Calculated properties

Q: What does PBE give for the point defect B_C (next to 4 Nb and 2 Ta) in TaNb₃C₂N₂ (Pm, monoclinic) (12.5% B)?
A: The density of states within about 0.4 eV of the Fermi energy is 0.524 states/eV per atom.

Q: What does PBEsol give for Ta4NbC5 (R-3m)?
A: The density of states within about 0.4 eV of the Fermi energy is 0.336 states/eV per atom.

Task: estimate the PBEsol result for NbCoNiSi₂ (I4̄m2, tetragonal).
Answer: formation energy -0.63 eV per atom

Task: estimate the r²SCAN+SOC result for HfNbC2 (P4/mmm).
Answer: density of states within about 0.4 eV of the Fermi energy 0.255 states/eV per atom

Q: What does PBE give for the (001) C49 ZrSi₂ surface (5.5 Å film)?
A: The surface energy is 1.62 J/m^2.

Q: What does mBJ give for the point defect Mo_Nb in YNbO₄ (P2/c, monoclinic) (1 in 4)?
A: The net magnetic moment of the simulation cell (spin only) is 1 μ_B and the highest spin magnetic moment among all atomic sites is 0.810 μ_B.

Task: estimate the SCAN result for CaAl2CGe (P3m1).
Answer: density of states within about 0.4 eV of the Fermi energy 0.165 states/eV per atom

Q: What does PET-OMat-S (machine-learned potential) give for half-Heusler TiNiSi?
A: The formation energy is -0.75 eV per atom.

Q: What does PBEsol give for the (001) surface of rock-salt AgCl (Fm-3m) (11.2 Å film) (remark: doubtful: it includes the strain energy of another functional's geometry)?
A: The surface energy is 0.24 J/m^2.

Q: What does PBE+D3(BJ) give for the point defect Tl_Hg in cinnabar (HgS) (1 in 12)?
A: The a is 4.114 Å, the length of lattice vector c is 9.618 Å, the average distance from the impurity site to the 2 nearest atoms is 2.756 Å and the per-atom volume change ΔV/V0 is -0.649 %.

Q: What does PBE give for the neutral point defect P_Ti in TiAgZn₃P₄ (P4̄3m, cubic) (36-atom cell) (remark: doubtful)?
A: The density of states within about 0.4 eV of the Fermi energy is 0.311 states/eV per atom.

Q: What does PBE give for MgCuAl₂ (Cmcm, orthorhombic)?
A: The density of states within about 0.2 eV of the Fermi energy is 0.273 states/eV per atom.